Simulation summary

Crystal & System & Method & Remark & Initial-state chemical shift of the O 1s binding energy from its mean in the defect-free film [eV] & ΔE$_B$(O 1s, initial state) with respect to the same site in the defect-free cell [eV] \\
\hline
amorphous InGaZnO$_4$ with a low mass density of 5.53 g cm⁻³ & O atom (bonded to 3 In and 1 Zn; 3.04 Å from the defect) at an O vacancy holding two H (charge 0; as two H on metals; the missing O was bonded to 2 In and 1 Zn; nearest metals In at 2.0 Å, Zn at 2.1 Å, In at 2.1 Å, Zn at 3.6 Å and Zn at 3.6 Å) & DFT-r2SCAN & not checked against measurements; a learned potential made the glass; with the core hole its sign may differ & -0.02 & 0.18 \\